Compound  System  Theory  Remark  Result
reaction Mo(C6H6)* → Mo* + C6H6* on Mo/Si-terminated tetragonal MoSi2(110)  -  RPBE//rev-vdW-DF2  -  activation energy (Ea) relative to the adsorbed reactant state 2.01 eV
(CH3)2NNH2(a) → N(CH3)2(a) + NH2(a) on Mo(110) precovered with 3.6 × 10¹⁴ PF3/cm²  lateral cell area: 1.12 nm²  optB88-vdW//rev-vdW-DF2  the same calculation in rev-vdW-DF2 missed its lab check on clean surfaces' barriers  activation energy (Ea) relative to the adsorbed reactant state 0.39 eV; ΔETS relative to the clean surface (gas-phase reference for both) -0.42 eV
dissociation of adsorbed N2H4 into adsorbed NH2NH and H on O-precovered Ru(0001) (5.9 O atoms per nm²)  lateral cell area: 1.02 nm²  RPBE//rev-vdW-DF2  -  activation energy (Ea) relative to the adsorbed reactant state 1.13 eV; reverse Ea relative to isolated adsorbed products 1.19 eV; ΔETS relative to the clean surface (gas-phase reference for both) 0.12 eV
the reaction HCOOH* → HCOO* + H* on Ir(211) precovered with 12.8 F per nm²  1.09 nm² cell  optB88-vdW//rev-vdW-DF2  the same calculation in rev-vdW-DF2 missed its lab check on clean surfaces' barriers; the barrier may be too high, as the path starts above the reactants' lowest state; the layer rearranges into a higher form than its reference, and a lower one may exist  activation energy (Ea) relative to the adsorbed reactant state 2.02 eV; reverse Ea relative to isolated adsorbed products 1.20 eV; energy of the activated complex relative to the reactant in the gas phase 0.83 eV; ΔETS relative to the clean surface (gas-phase reference for both) 1.72 eV
the reaction AlClF2* → AlF2* + Cl* on Al/Ru-terminated RuAl(110)  -  r2SCAN+rVV10//rev-vdW-DF2  the same calculation in rev-vdW-DF2 missed its lab check; the slab's lower magnetic state isn't used  activation energy (Ea) relative to the adsorbed reactant state 0.12 eV; energy of the activated complex relative to the reactant in the gas phase -2.15 eV
the reaction CH2C(CH2)N* → CH2C(CH)N* + H* on Al/Cu-terminated η2-CuAl(001) (axes b < c < a)  -  r2SCAN+rVV10//rev-vdW-DF2  the same calculation in rev-vdW-DF2 missed its lab check  activation energy (Ea) relative to the adsorbed reactant state 2.19 eV
the reaction SiH3N(CH3)2* → SiH2N(CH3)2* + H* on Ni-terminated δ-Ni2Si(100) (axes b < a < c) precovered with 5.7 Cl per nm²  1.05 nm² cell  r2SCAN+rVV10//rev-vdW-DF2  the same calculation in rev-vdW-DF2 missed its lab check on clean surfaces' barriers; the layer rearranges into a higher form than its reference, and a lower one may exist; it may split as it lands  activation energy (Ea) relative to the adsorbed reactant state 0.00 eV
the reaction CCCHCHCO* → CCHCHCC* + O* on Rh(100)  -  optB88-vdW//rev-vdW-DF2  the same calculation in rev-vdW-DF2 missed its lab check  activation energy (Ea) relative to the adsorbed reactant state 1.14 eV
reaction Hf(MeCp)N* → Hf(MeCp)* + N* on Hf/N-terminated HfN(100)  -  rev-vdW-DF2  this method missed its lab check; the saddle has no imaginary mode on a rigid slab  activation energy (Ea) relative to the adsorbed reactant state 2.67 eV
the reaction Al(C2H5)* → Al* + C2H5* on Al/Cu-terminated θ-CuAl2(101)  -  r2SCAN+rVV10//rev-vdW-DF2  the same calculation in rev-vdW-DF2 missed its lab check  activation energy (Ea) relative to the adsorbed reactant state 0.78 eV
the reaction Ti(N(CH3)2)3(Cp)* → Ti(CH3NCH2)(N(CH3)2)2(Cp)* + H* on Si-terminated C54-TiSi2(111) precovered with 8.8 Si per nm²  1.82 nm² cell  r2SCAN+rVV10//rev-vdW-DF2  the same calculation in rev-vdW-DF2 missed its lab check on clean surfaces' barriers; the barrier may be too high, as the path starts above the reactants' lowest state; the search may have missed a lower arrangement of the layer  activation energy (Ea) relative to the adsorbed reactant state 1.12 eV; energy of the activated complex relative to the reactant in the gas phase -0.51 eV; ΔETS relative to the clean surface (gas-phase reference for both) -0.27 eV
scission of Al(CH3)2ClI* into Al(CH3)ClI* and CH3* on Al-terminated ZrAl3 (110) in the D0₂₃ (ZrAl3-type) structure  -  optB88-vdW//rev-vdW-DF2  the same calculation in rev-vdW-DF2 missed its lab check  activation energy (Ea) relative to the adsorbed reactant state 1.01 eV
SiH3N(CH3)2* → N(CH3)2* + SiH3* on I-precovered, Si-terminated Mo3Si(110) (5.9 I/nm²)  lateral cell area: 1.35 nm²  optB88-vdW//rev-vdW-DF2  the same calculation in rev-vdW-DF2 missed its lab check on clean surfaces' barriers; the layer rearranges into a higher form than its reference, and a lower one may exist  activation energy (Ea) relative to the adsorbed reactant state 2.42 eV; energy of the activated complex relative to the reactant in the gas phase 1.92 eV
decomposition of chemisorbed or physisorbed SiFI to surface-bound SiI and F on Co/Si-terminated CoSi2(110)  -  rev-vdW-DF2  this method missed its lab check  activation energy (Ea) relative to the adsorbed reactant state 0.83 eV
reaction Ni(CH3N(CH3)CH2CHN(CH3)CH3)* → Ni* + CH3N(CH3)CH2CHN(CH3)CH3* on Ni/Si-terminated NiSi(010) (axes b < a < c)  -  optB88-vdW//rev-vdW-DF2  the same calculation in rev-vdW-DF2 missed its lab check  activation energy (Ea) relative to the adsorbed reactant state 0.85 eV
splitting of chemisorbed CH2OH into adsorbed HCHO and a hydrogen adatom on Al-terminated NiAl(100)  -  r2SCAN+rVV10//rev-vdW-DF2  the same calculation in rev-vdW-DF2 missed its lab check  activation energy (Ea) relative to the adsorbed reactant state 0.58 eV
the reaction CH2C* → CH2* + C* on Al-terminated Ni2Al3(10-11)  -  RPBE//rev-vdW-DF2  -  activation energy (Ea) relative to the adsorbed reactant state 1.77 eV